Calculated properties

| Compound | Case | Functional | Remark | Change in work function on coating [eV] |
|---|---|---|---|---|
| clean Ir(111) single-crystal surface | ordered monolayer of the carboxylic acid C13H26O2 (R-COOH → RCOO* + ½ H2, R = dodecyl), 3.93 molecules per nm², 1 per cell | BEEF-vdW on rev-vdW-DF2 geometries | this kind of calculation missed its lab check; such changes were mostly too negative | -1.83 |